Calculated properties

hcp Cu; PBE+D3(BJ); mean density of states in a window of roughly ±0.2 eV centred on EF 0.320 states/eV per atom; ⟨vF⟩ 9.800 10⁵ m/s
rhombohedral AgAuSSe (11-20) (R3m, rhombohedral), 8.0 Å thick; PW91; mean density of states in a window of roughly ±0.2 eV centred on EF 0.514 states/eV per atom
orthorhombic W2Mo (Fmmm, orthorhombic); r2SCAN; mean density of states in a window of roughly ±0.2 eV centred on EF 0.456 states/eV per atom; ⟨vF⟩ 7.765 10⁵ m/s
monoclinic Nb2Mo3 (100) (C2/m, monoclinic), 6.5 Å thick; PBEsol; mean density of states in a window of roughly ±0.2 eV centred on EF 1.194 states/eV per atom
monoclinic PdNi5Al6 (001) (C2/m, monoclinic), 18.4 Å thick; BLYP; mean density of states in a window of roughly ±0.2 eV centred on EF 0.437 states/eV per atom
monoclinic ZrTiSe4 (P2/m, monoclinic); PBE+D3(BJ); mean density of states in a window of roughly ±0.2 eV centred on EF 0.214 states/eV per atom
monoclinic MoRuGe2 (P2_1, monoclinic); r2SCAN; mean density of states in a window of roughly ±0.2 eV centred on EF 0.613 states/eV per atom
Ge5Si2C (P3m1), (11-20) surface, 5.6 Å film; PBEsol (remark: doubtful); mean density of states in a window of roughly ±0.2 eV centred on EF 0.229 states/eV per atom
monoclinic AlVSe2Te2 (Pm, monoclinic), 2D sheet, 1 layer thick; vdW-DF-C09; mean density of states in a window of roughly ±0.2 eV centred on EF 0.472 states/eV per atom; largest atomic spin magnetic moment 1.080 Bohr magnetons
monoclinic TaMoSe2S2 (Cm, monoclinic), 2D sheet, 2 monolayers; LDA; mean density of states in a window of roughly ±0.2 eV centred on EF 0.532 states/eV per atom
tetragonal BeTa2 (101) (I4/mcm, tetragonal), 9.4 Å thick; PBEsol; mean density of states in a window of roughly ±0.2 eV centred on EF 0.802 states/eV per atom
Pt3Te2 (I4/mmm); PW91; mean density of states in a window of roughly ±0.2 eV centred on EF 0.410 states/eV per atom
trigonal TiZr2N3 (10-10) (P-3m1, trigonal), 5.5 Å thick; PBE; mean density of states in a window of roughly ±0.2 eV centred on EF 0.572 states/eV per atom
cubic LaAu (110) (Pm-3m, cubic), 5.3 Å thick; RPBE; mean density of states in a window of roughly ±0.2 eV centred on EF 1.175 states/eV per atom
ε-Ti2N (001), 7.5 Å thick; PBE; mean density of states in a window of roughly ±0.2 eV centred on EF 0.947 states/eV per atom
trigonal InGa2Sb2As (P3m1, trigonal); PBE; mean density of states in a window of roughly ±0.2 eV centred on EF 0.070 states/eV per atom